{"compound": "α-cristobalite SiO₂(101) slab bearing 4.9 single silanols (≡Si-OH) per square nanometer of surface", "system": "band of the O-H stretch of hydrogen-bonded OH bonded to Si (the higher in wavenumber of 2 such; one mode per cell) at the reacting site after the step O-H* + Mo(NMe2)4 → O-Mo(NMe2)3* + HNMe2, supercell cross-section 1.6 nm²", "method": "r2SCAN+rVV10", "remark": "such values missed their lab check in r2SCAN+rVV10; the product may have lower forms; rough for a hydrogen-bonded group", "anharmonic wavenumber (Morse estimate) [cm-1]": 3324}